Computed values

compound, space group, system, method, remark, result
FrAsSe3, "P2_1, no. 4", -, PBEsol, -, lowest optical phonon at the zone centre (negative if imaginary) 23.62 cm⁻¹; mean electronic relative permittivity 6.842; long-wavelength refractive index (mean over directions) 2.616
LaAl, "Cmcm, no. 63", "Ga substituting for Al (Ga_Al) (10-fold site), 1 in 16", rev-vdW-DF2, doubtful: it includes the strain energy of another functional's geometry, substitution energy -0.40 eV
Ca3InGa, -, "(001)-oriented film, about 8 Å thick ({110} on the underlying tetragonal axes), with Y for the outermost Ca", MS-B86bl, doubtful, density of states within about 0.2 eV of the Fermi level 0.914 states/eV per atom
Y2ScIn2, "P4/mbm, no. 127", -, PBEsol, -, lowest optical phonon at the zone centre (negative if imaginary) 67.29 cm⁻¹
Ga4AlBP6, P3m1, "neutral Al-on-B antisite, 48-atom cell, from the pure elements", r2SCAN, -, formation energy -2.22 eV
anatase TiO2, I41/amd, "P substituting for Ti, 1 in 10", HSE06, doubtful, net spin moment of the cell 0.500 μB; largest spin moment on one atom 0.102 μB
Zr2FePtSb2, "I-42d, no. 122", -, MACE-MPA-0 (machine-learned potential), -, formation energy -0.76 eV/atom
Cu2Au6In, "Immm, no. 71", -, PET-MAD-S 1.6 (machine-learned potential), -, shear modulus (Hill average) 17.46 GPa; Young's modulus (Hill average) 49.69 GPa; highest zone-centre vibration of the computed cell 141.6 cm⁻¹; Poisson's ratio (Hill average) 0.423; longitudinal speed of sound in a polycrystal 2.901 km/s; transverse speed of sound in a polycrystal 1.061 km/s
Cu5In, P-62m, "(10-10) surface, 7.9 Å film", HISS, -, density of states within about 0.2 eV of the Fermi level 0.279 states/eV per atom
BaH2I2O7, "C2/c, no. 15", -, LDA, -, computed widest gap near the Fermi level 3.459 eV; computed gap between filled and empty levels 3.459 eV
TiV5W6 (001), "Immm, no. 71", 19.5 Å film, r²SCAN+SOC, -, work function 4.94 eV
Ta2Ni2GeSi (010), "Pmc2_1, no. 26", 14.1 Å film, r2SCAN, -, mean distance to the nearest neighbour 2.410 Å; distance between the film's outermost nuclei 12.98 Å; shortest distance between two atoms 2.284 Å
Cd3Zn2SSe4, "Cm, no. 8", "neutral Zn vacancy (V_Zn) (site 1 of 2), 30-atom cell, from the pure elements", r²SCAN+D3(BJ)-ATM, -, formation energy 3.75 eV
HfZrTaSe6, Cm, -, r²SCAN+rVV10, -, volume 24.2 Å³/atom
Cu2CdHfS4, "Fmm2, no. 42", -, TASK, -, computed band gap 1.70 eV
NaBC (11-20), "P6_3/mmc, no. 194", 5.6 Å film, LDA, -, electron affinity 2.23 eV
MgO8Cl2, "P2_1/c, no. 14", "N substituting for O (N_O) (site 4 of 4), 1 in 32", r2SCAN, -, substitution energy 4.51 eV
RbLaTl2I6, "R3, no. 146", -, HSE06, -, computed widest gap near the Fermi level 3.851 eV; computed gap between filled and empty levels 3.851 eV
FeNi3P2, C2/c, "(110) surface, 13.5 Å film", r2SCAN, -, mean distance to the nearest neighbour 2.151 Å; distance between the film's outermost nuclei 12.10 Å; shortest distance between two atoms 2.102 Å
YSc4 (110), "I4/m, no. 87", 5.2 Å film, PBEsol, -, surface energy 1.38 J/m2
SrNiF4, -, "(010)-oriented film, about 7 Å thick (on the ordered crystal's own axes), with Br for the outermost F", HSE06, -, magnetic moment 0.33 μB/atom
SrMg2In9, "P4/mmm, no. 123", "neutral In vacancy (V_In) (site 1 of 4), 24-atom cell", HSE06, -, density of states within about 0.4 eV of the Fermi level 0.383 states/eV per atom
MgRh5Zn4, "P4/mmm, no. 123", "Ga substituting for Zn (Ga_Zn) (site 2 of 2), 1 in 16", PET-OMat-S (machine-learned potential), -, substitution energy -1.03 eV
Mg3Zr4 (101), "I4/mmm, no. 139", 9.1 Å film, EAM (force field), -, surface energy 1.29 J/m2
La6SiP2S3, C2/m, "neutral P vacancy, 36-atom cell, from the pure elements", r2SCAN, -, formation energy 4.34 eV
β-Li3TaO4, C2/c, "P substituting for O (site 4 of 4), 1 in 16", PBEsol, -, lattice constant a 8.931 Å; lattice constant b 8.686 Å; lattice constant c 9.314 Å; mean distance from the doped site to its 6 nearest neighbours 2.392 Å; change in volume per atom 8.016 %
TaWN, P4/nmm, -, PBEsol, -, density of states within about 0.4 eV of the Fermi level 0.268 states/eV per atom
La5Ag3 (110), "P4/mmm, no. 123", 5.3 Å film, r2SCAN, -, density of states within about 0.2 eV of the Fermi level 1.340 states/eV per atom
CaAgAl6, P4/mmm, "neutral Al vacancy (5-fold site), 32-atom cell, from the pure elements", r2SCAN, -, formation energy 1.12 eV
NaICl2, R-3m, "Te substituting for I, 1 in 7", r2SCAN, -, lattice constant a 4.303 Å; lattice constant c 23.49 Å; mean distance from the doped site to its 2 nearest neighbours 2.613 Å; change in volume per atom -1.030 %
Co2CuAl2, "I4/mmm, no. 139", "neutral Cu vacancy (V_Cu), 25-atom cell", PBEsol+SOC, -, "density of states within about 0.4 eV of the Fermi level 0.748 states/eV per atom; net spin moment of the cell 11.96 μB; largest spin moment on one atom 1.258 μB; largest orbital moment on one atom, in size 0.045 μB"
NbW8, -, "(100)-oriented film, about 10 Å thick, with Ta for the outermost W", HSE06, doubtful, density of states within about 0.2 eV of the Fermi level 0.603 states/eV per atom